Within LDA (VWN), Ni₂FePt₂Si₂ [C2/m] (uud spin arrangement) is found to have a calculated bandgap energy of 0.00 eV.
C₄H₉N [P2₁/c] (sheared by +4.5% between the [100] and [010] axes) was studied in rVV10 (remark: doubtful: the cell isn't fully relaxed), where its calculated bandgap energy equals 3.92 eV.
Within HSE, In5Ga2AlN8 [P3m1] (+2.25% shear strain between [1-100] and [11-20]) is found to have a calculated bandgap energy of 1.23 eV.
Within HSE, Re5Fe3 [Cmmm] is found to have a calculated bandgap energy of 0.00 eV.
Within HSE03, Y₄CNS₂ [P2/m] ((001)-plane biaxial strain: +0.8%) is found to have a calculated bandgap energy of 0.00 eV.
rutile HfO2 [P42/mnm] was studied in B3LYP, where its calculated bandgap energy equals 5.94 eV. When HfO2 (amorphous) is measured, the band gap is 5.7 eV (electron energy loss spectroscopy).
Within HSE06+D3(BJ), GaAs₅ [Cc] (at 4 GPa) is found to have a calculated bandgap energy of 0.00 eV.
Within HSE, Au₃Ag₃La₂Sr [P-62m] is found to have a calculated bandgap energy of 0.00 eV.